First-principles data

Li4Pt2PbSi [P-4m2] by r2SCAN → mass per unit volume 9.25 g/cm³, atomization energy per atom 3.77 eV/atom, density of states at the Fermi level 0.33 per eV per atom
rhombohedral LaSc(BO$_{3}$)$_{2}$ [No. 148] by PBE → mass per unit volume 4.15 g/cm³, formation energy ΔE$_{cp}$ relative to the most competing phases 9 meV/atom, atomization energy per atom 7.01 eV/atom
Li2CuAuO4 [P-1] by r2SCAN → mass per unit volume 6.59 g/cm³, formation energy ΔE$_{cp}$ relative to the most competing phases 53 meV/atom, atomization energy per atom 3.83 eV/atom
orthorhombic BaNiGe [No. 62] by r²SCAN+rVV10 → mass per unit volume 6.02 g/cm³, formation energy ΔE$_{cp}$ relative to the most competing phases -36 meV/atom, atomization energy per atom 4.28 eV/atom, density of states at the Fermi level 0.62 per eV per atom
monoclinic disilver selenide [No. 15] by r2SCAN → mass per unit volume 7.97 g/cm³, formation energy ΔE$_{cp}$ relative to the most competing phases 25 meV/atom, atomization energy per atom 2.86 eV/atom, density of states at the Fermi level 0.02 per eV per atom; vs experimental value: Ag2Se (P212121): density 8 g/cm³, cohesive energy 2.91 eV per atom (heats of formation)
LiBaMn3N3 [P4/nmm] by r2SCAN → mass per unit volume 5.65 g/cm³, formation energy ΔE$_{cp}$ relative to the most competing phases 28 meV/atom, atomization energy per atom 4.08 eV/atom
rhombohedral tellurium(VI) oxide [No. 148], no spin by r²SCAN+U → mass per unit volume 5.00 g/cm³; vs experimental value: TeO3 (amorphous, α): density 5.075 g/cm³ (289 K)
RbCoO2 [Pca21] by PBE+U → mass per unit volume 4.19 g/cm³; vs experimental value: RbCoO2 (orthorhombic, Pbca): density 4.46 g/cm³ (powder, directly measured, not X-ray density)
orthorhombic Be$_{2}$Al$_{2}$O$_{5}$ [No. 36] by r2SCAN → mass per unit volume 3.00 g/cm³, formation energy ΔE$_{cp}$ relative to the most competing phases 166 meV/atom, atomization energy per atom 6.23 eV/atom
LiMnN [F-43m] by r2SCAN → mass per unit volume 4.22 g/cm³, atomization energy per atom 3.68 eV/atom
rhombohedral calcium fluorotitanate [No. 148] by r2SCAN → mass per unit volume 2.47 g/cm³, atomization energy per atom 5.42 eV/atom
tetragonal CaSc$_{2}$ZnN [No. 123] by r2SCAN → mass per unit volume 3.71 g/cm³, formation energy ΔE$_{cp}$ relative to the most competing phases 184 meV/atom, atomization energy per atom 4.13 eV/atom, density of states at the Fermi level 0.83 per eV per atom
cubic NaRa$_{2}$IO$_{6}$ [No. 225] by r2SCAN → mass per unit volume 7.58 g/cm³, formation energy ΔE$_{cp}$ relative to the most competing phases -84 meV/atom, atomization energy per atom 4.18 eV/atom
orthorhombic Cs$_{3}$OH(OH)$_{2}$·2H$_{2}$O [No. 38] by r2SCAN → mass per unit volume 4.04 g/cm³, formation energy ΔE$_{cp}$ relative to the most competing phases 265 meV/atom, atomization energy per atom 3.23 eV/atom
monoclinic Mg$_{2}$NiZn [No. 12] by r2SCAN → mass per unit volume 4.39 g/cm³, formation energy ΔE$_{cp}$ relative to the most competing phases 79 meV/atom, atomization energy per atom 2.50 eV/atom, density of states at the Fermi level 0.46 per eV per atom
cubic Li$_{2}$PtSb [No. 216] by r2SCAN → mass per unit volume 8.75 g/cm³, formation energy ΔE$_{cp}$ relative to the most competing phases -74 meV/atom, atomization energy per atom 3.58 eV/atom, density of states at the Fermi level 0.30 per eV per atom
CdI2-type nickel(IV) oxide by r²SCAN+rVV10 → mass per unit volume 5.22 g/cm³, atomization energy per atom 4.46 eV/atom
monoclinic Pb$_{2}$SnIF$_{5}$ [No. 8] by optB86b-vdW → mass per unit volume 7.07 g/cm³, formation energy ΔE$_{cp}$ relative to the most competing phases -9 meV/atom
rhombohedral BaSr(CO$_{3}$)$_{2}$ [No. 160] by r²SCAN+rVV10 → mass per unit volume 4.21 g/cm³, formation energy ΔE$_{cp}$ relative to the most competing phases 33 meV/atom, atomization energy per atom 6.14 eV/atom
tetragonal Ta$_{2}$WOs [No. 131] by PBE → mass per unit volume 18.28 g/cm³, formation energy ΔE$_{cp}$ relative to the most competing phases 65 meV/atom, atomization energy per atom 8.50 eV/atom, density of states at the Fermi level 0.50 per eV per atom
cubic thallium hexachlorohafnate [No. 225] by r2SCAN → mass per unit volume 5.24 g/cm³, formation energy ΔE$_{cp}$ relative to the most competing phases -91 meV/atom, atomization energy per atom 3.82 eV/atom; vs experimental value: density 5.25 g/cm³
rhombohedral Nb$_{2}$CCl$_{2}$ [No. 166] by r²SCAN+rVV10 → mass per unit volume 5.32 g/cm³, atomization energy per atom 6.03 eV/atom, density of states at the Fermi level 0.344 per eV per atom
tetragonal CeAgSb$_{2}$ [No. 129] by r2SCAN → mass per unit volume 7.83 g/cm³, formation energy ΔE$_{cp}$ relative to the most competing phases -74 meV/atom, atomization energy per atom 3.77 eV/atom
UO2Br [Cmcm] by r²SCAN+rVV10 → mass per unit volume 7.00 g/cm³, formation energy ΔE$_{cp}$ relative to the most competing phases -50 meV/atom, atomization energy per atom 6.24 eV/atom
orthorhombic lanthanum cobaltate [No. 62], no spin by r²SCAN+U → mass per unit volume 7.39 g/cm³; vs experimental value: LaCoO3 (perovskite, R-3c): density 7.3 g/cm³ (from unit-cell volume)
Y12Ni5Al2 [Imm2] by r2SCAN → mass per unit volume 5.01 g/cm³, formation energy ΔE$_{cp}$ relative to the most competing phases 32 meV/atom, atomization energy per atom 4.49 eV/atom
monoclinic Ti$_{3}$B$_{8}$ [No. 12] by PBE → mass per unit volume 4.21 g/cm³, formation energy ΔE$_{cp}$ relative to the most competing phases 57 meV/atom, atomization energy per atom 6.80 eV/atom, density of states at the Fermi level 0.11 per eV per atom
half-Heusler ZrIrAs [No. 216] by r2SCAN → mass per unit volume 10.37 g/cm³, formation energy ΔE$_{cp}$ relative to the most competing phases -44 meV/atom, atomization energy per atom 6.29 eV/atom
cubic ScRuRhSb [No. 216] by r2SCAN → mass per unit volume 9.41 g/cm³, atomization energy per atom 5.28 eV/atom, density of states at the Fermi level 0.39 per eV per atom
monoclinic ThTi$_{2}$N$_{4}$ [No. 15] by r2SCAN → mass per unit volume 7.02 g/cm³, formation energy ΔE$_{cp}$ relative to the most competing phases 35 meV/atom, atomization energy per atom 6.64 eV/atom
Mn3Ru3GeAs2 [P-62m] by r2SCAN → mass per unit volume 8.68 g/cm³, formation energy ΔE$_{cp}$ relative to the most competing phases -12 meV/atom, atomization energy per atom 4.64 eV/atom, density of states at the Fermi level 0.12 per eV per atom
Hf2Te [C2/m] by r²SCAN+rVV10 → mass per unit volume 11.29 g/cm³, formation energy ΔE$_{cp}$ relative to the most competing phases 4 meV/atom, atomization energy per atom 5.88 eV/atom, density of states at the Fermi level 0.44 per eV per atom